First-principles data

monoclinic Tm$_5$Ru$_2$ (space group C2/c) by r²SCAN => CIE L* 78, colour parameter a* 0.00, b* value -1, C* 1
tetragonal ErOs$_2$Si$_2$ (space group I4/mmm) by r²SCAN => CIE L* 67, colour parameter a* 2, b* value 1, C* 2